Compound; Symmetry; Case; Functional; Remark; Result; measured
MgZn3Se4; Pm; -; MACE-MPA-0 (machine-learned potential); -; formation energy -0.85 eV per atom; -
Ba3PbTa2O9; P-3m1; -; MACE-MPA-0 (machine-learned potential); -; volume 16.5 Å³ per atom; -
AgNiAsCl; R3m; -1.5% biaxial strain in the (0001) plane; PET-MAD-S 1.6 (machine-learned potential); -; "energy relative to the unstrained cell 2.727 meV/atom; mean in-plane stress, positive in tension -1.647 GPa"; -
Ta2W; Fmmm; +1.5% uniaxial strain along [100]; LDA; -; "density of states within about 0.2 eV of the Fermi level 0.859 states/eV per atom; mean Fermi velocity 5.987 10⁵ m/s; energy relative to the unstrained cell 2.910 meV/atom; uniaxial stress, positive in tension 3.693 GPa"; -
AgAlTe2; P-3m1; +3% biaxial strain in the (0001) plane, other dimensions held; GGA-PBEsol; without LO-TO splitting; highest zone-center phonon 259 cm⁻¹; -
CoAgNi; P3m1; -; vdW-DF-cx; doubtful; formation energy 0.30 eV per atom; -
NaAuO; Cmme; -; r²SCAN; without LO-TO splitting; highest zone-center phonon 640 cm⁻¹; -
KSbP2; Fd-3m; -; GGA-PBEsol; -; volume 47.8 Å³ per atom; -
marcasite FeS2; Pnnm; +2% biaxial strain in the (001) plane, other dimensions held; GGA-PBE; -; electron effective mass 1.49 electron masses; -
AgFeO2; R-3m; -; LAK; -; magnetic moment 0.58 μB per atom; -
Li6PAs; P-6m2; +4.5% biaxial strain in the (10-10) plane, other dimensions held; SCAN; -; "hole mass (harmonic mean over directions) 0.497 m_e; energy relative to the unstrained cell 17.65 meV/atom; mean in-plane stress, positive in tension 3.727 GPa"; -
CoAu2Ag; C2/m; +0.8% uniaxial strain along [100]; GGA-PBEsol; -; "density of states within about 0.2 eV of the Fermi level 1.021 states/eV per atom; mean Fermi velocity 2.765 10⁵ m/s; spin polarisation near the Fermi level -70.49 %; largest spin moment on one atom 1.749 μB; energy relative to the unstrained cell 0.338 meV/atom; uniaxial stress, positive in tension 0.861 GPa"; -
sarcopside-type Ni3P2O8; -; -; r²SCAN; doubtful; electron effective mass 2.93 electron masses; -
L10 FePt; P4/mmm; at 20 GPa; LDA; -; calculated band gap 0.00 eV; -
GeSc2Se2Te2; I-4m2; -3.6% biaxial strain in the (001) plane; TASK; -; electron effective mass 0.44 electron masses; -
Ga5AlP2As4; R3; at 2 GPa; GGA-PBEsol; -; electron effective mass 0.13 electron masses; -
ZrTi2S6; P-3m1; on the lattice of ZrSn2S6; HSE; doubtful: the step to a band edge, which was taken from another method's bands, may not hold here; calculated smallest direct gap 1.185 eV; -
Y3GaO6; R3; -; GGA-PBEsol; doubtful; hole mass (harmonic mean over directions) 2.574 m_e; -
MoSi3C4; P3m1; -; GFN1-xTB (tight binding); -; volume 12.0 Å³ per atom; -
15R-SiC; -; -; r²SCAN; without LO-TO splitting; highest zone-center phonon 945 cm⁻¹; highest zone-centre phonon 965 cm⁻¹ (15R, Raman)
KPrH2; P-3m1; -; GGA-PBEsol; -; volume 17.4 Å³ per atom; -
In2Ga8As5Sb5; Cm; +1% biaxial strain in the (001) plane; PET-OMat-S (machine-learned potential); -; volume 28.4 Å³ per atom; -
Co; Fm-3m; -; r²SCAN; -; elastic Debye temperature 525.1 K; Debye temperature 410 K (cubic)
C15 ZrFe2; Fd-3m; -1.5% uniaxial strain along [110]; MACE-MPA-0 (machine-learned potential); -; "energy relative to the unstrained cell 1.775 meV/atom; uniaxial stress, positive in tension -2.556 GPa"; -